First-principles data

Crystal, Space group, Case, Functional, Result
tetragonal Nb2VO6, P42/mnm, "(001) facet, a half layer of VO2 termination above NbO2", r²SCAN, outer atoms move out from slab middle (V) -0.18 Å; outer atoms move out from slab middle (O) -0.09 Å
orthorhombic Y3Zn3Al2, Cmcm, "(010) facet, 2 Y termination above 2 Zn", r²SCAN, outer atoms move out from slab middle (Y) -0.21 Å
orthorhombic Pt2Al, Pnma, "(001) facet, Pt termination above Al", r²SCAN, outer atoms move out from slab middle (Pt) -0.24 Å
Ca2SeS, R-3m, "(10-17) surface, ending in half a plane of Se over Ca", r²SCAN, outer atoms move out from slab middle (Se) 0.11 Å
rhombohedral Cd5Te4S, R3m, "(11-20) facet, Cd5Te4S termination above Cd5Te4S", r2SCAN+rVV10, outer atoms move out from slab middle (S) -0.54 Å
Chevrel-phase KMo6S8, -, "(10-11) facet, a half layer of K termination above S", r²SCAN, outer atoms move out from slab middle (K) -0.06 Å
monoclinic VB2O4, C2/c, "(100) facet, B termination above O", r2SCAN+U, outer atoms move out from slab middle (B) -0.30 Å
orthorhombic SrPtAl2, Cmcm, "(010) facet, Sr termination above 2 Al", r²SCAN, outer atoms move out from slab middle (Sr) -0.18 Å
tetragonal NH4AlF4, P42/mbc, "(100) facet, F termination above H", r2SCAN+rVV10, outer atoms move out from slab middle (F) -0.18 Å
beta-K2SO4-type Rb2CoCl4, -, "(001) facet, Rb termination above 2 Cl, pattern: 2 of 2 that end so", r2SCAN+U+rVV10, outer atoms move out from slab middle (Rb) -0.08 Å
C8H9CoNO6, P-1, "(010) surface, ending in N over H", r2SCAN+rVV10, outer atoms move out from slab middle (N) 0.20 Å
rhombohedral CrF3, R-3c, "(11-20) facet, 2 F termination above F", r2SCAN+U, outer atoms move out from slab middle (F) 0.24 Å
cubic VRh3, Pm-3m, "(110) facet, a half layer of Rh termination above VRh", r²SCAN, outer atoms move out from slab middle (Rh) -0.13 Å
rhombohedral Fe3AlGe, R-3m, "(0001) facet, a half layer of Ge termination above Fe3Al", r²SCAN, outer atoms move out from slab middle (Ge) -0.05 Å
tetragonal MgAl2Te4, I-4, "(100) facet, Te termination above a half layer of Te and MgAl2", r2SCAN+rVV10, outer atoms move out from slab middle (Te) 0.19 Å
Co2HfAl, Fm-3m, "(110) surface, ending in Co2HfAl over Co2HfAl", r²SCAN, outer atoms move out from slab middle (Co) -0.08 Å; outer atoms move out from slab middle (Hf) 0.03 Å; outer atoms move out from slab middle (Al) -0.03 Å